Computed values

formula; space group; functional; remark; result
Hf₂Zr₂C; P3̄m1; SevenNet-l3i5 (machine-learned potential); -; "elastic constant C44 35.91 GPa; Poisson's ratio (Hill average) 0.321; longitudinal speed of sound in a polycrystal 4.064 km/s; transverse speed of sound in a polycrystal 2.086 km/s; elastic Debye temperature 258.2 K"
MoTa₄NbC₆; P3m1; PET-MAD-S 1.6 (machine-learned potential); -; "elastic constant C44 199.7 GPa; Poisson's ratio (Hill average) 0.279; longitudinal speed of sound in a polycrystal 5.967 km/s; transverse speed of sound in a polycrystal 3.302 km/s; elastic Debye temperature 492.2 K"
RaGaO6I; P312; PET-MAD-S 1.6 (machine-learned potential); -; "elastic constant C44 45.44 GPa; Poisson's ratio (Hill average) 0.285; longitudinal speed of sound in a polycrystal 4.940 km/s; transverse speed of sound in a polycrystal 2.709 km/s; elastic Debye temperature 361.5 K"
MgPt₂Sn; I4/mmm; MACE-MPA-0 (machine-learned potential); doubtful: it relaxed to a cell whose proportions differ from the given one's by over 8%; "elastic constant C44 44.05 GPa; Poisson's ratio (Hill average) 0.396; longitudinal speed of sound in a polycrystal 3.515 km/s; transverse speed of sound in a polycrystal 1.459 km/s; elastic Debye temperature 189.9 K"
Ag₂InO₄; I4₁/a; SevenNet-0 (machine-learned potential); -; "elastic constant C44 30.52 GPa; Poisson's ratio (Hill average) 0.349; longitudinal speed of sound in a polycrystal 4.773 km/s; transverse speed of sound in a polycrystal 2.297 km/s; elastic Debye temperature 332.1 K"
CdHg3SeTe3; R3m; N12; -; "elastic constant C44 12.18 GPa; Poisson's ratio (Hill average) 0.339; longitudinal speed of sound in a polycrystal 2.826 km/s; transverse speed of sound in a polycrystal 1.396 km/s; elastic Debye temperature 144.5 K"
Ir2MgAl; P4/mmm; PET-OMat-S (machine-learned potential); -; "elastic constant C44 109.0 GPa; Poisson's ratio (Hill average) 0.257; longitudinal speed of sound in a polycrystal 4.951 km/s; transverse speed of sound in a polycrystal 2.830 km/s; elastic Debye temperature 384.9 K"
Pb2Ge3; R3m; PET-OMAD-S (machine-learned potential); -; "elastic constant C44 14.05 GPa; Poisson's ratio (Hill average) 0.324; longitudinal speed of sound in a polycrystal 3.073 km/s; transverse speed of sound in a polycrystal 1.569 km/s; elastic Debye temperature 168.8 K"
SnCoGe; F4̄3m; PBEsol; -; "elastic constant C44 28.57 GPa; Drude plasma energy (mean over directions) 5.234 eV; resistivity times mean free path, ρλ (mean over directions) 11.03 10⁻¹⁶ Ω m²; Poisson's ratio (Hill average) 0.368; longitudinal speed of sound in a polycrystal 4.516 km/s; transverse speed of sound in a polycrystal 2.063 km/s"
GaGeP; P3m1; PET-MAD-S 1.6 (machine-learned potential); -; "elastic constant C44 39.65 GPa; Poisson's ratio (Hill average) 0.243; Vickers hardness (empirical estimate) 6.787 GPa; longitudinal speed of sound in a polycrystal 5.398 km/s; transverse speed of sound in a polycrystal 3.146 km/s; elastic Debye temperature 375.8 K"
ZnIn2Se4; R3m; rVV10; -; "elastic constant C44 8.01 GPa; Poisson's ratio (Hill average) 0.344"
Cd3Zn2Se2Te3; R3m; PBEsol; -; "elastic constant C44 14.81 GPa; Poisson's ratio (Hill average) 0.339; longitudinal speed of sound in a polycrystal 3.502 km/s; transverse speed of sound in a polycrystal 1.729 km/s; elastic Debye temperature 187.6 K"
Mg₄Zn₂S₃Se₃; P3m1; MACE-MPA-0 (machine-learned potential); -; "elastic constant C44 18.19 GPa; Poisson's ratio (Hill average) 0.328; longitudinal speed of sound in a polycrystal 5.000 km/s; transverse speed of sound in a polycrystal 2.530 km/s; elastic Debye temperature 292.3 K"
LiCdPSe₄; I4̄; PET-OMat-S (machine-learned potential); -; "elastic constant C44 3.14 GPa; Poisson's ratio (Hill average) 0.396; longitudinal speed of sound in a polycrystal 2.603 km/s; transverse speed of sound in a polycrystal 1.082 km/s; elastic Debye temperature 119.6 K"
HgIn₂Se₄; I4̄; PBEsol; -; "elastic constant C44 22.09 GPa; Poisson's ratio (Hill average) 0.277; longitudinal speed of sound in a polycrystal 2.805 km/s; transverse speed of sound in a polycrystal 1.557 km/s; elastic Debye temperature 169.5 K"
Y₂SnN₂; I4/mmm; MACE-MPA-0 (machine-learned potential); doubtful: it relaxed to a cell whose proportions differ from the given one's by over 8%; "elastic constant C44 3.69 GPa; Poisson's ratio (Hill average) 0.320; longitudinal speed of sound in a polycrystal 4.065 km/s; transverse speed of sound in a polycrystal 2.091 km/s; elastic Debye temperature 263.9 K"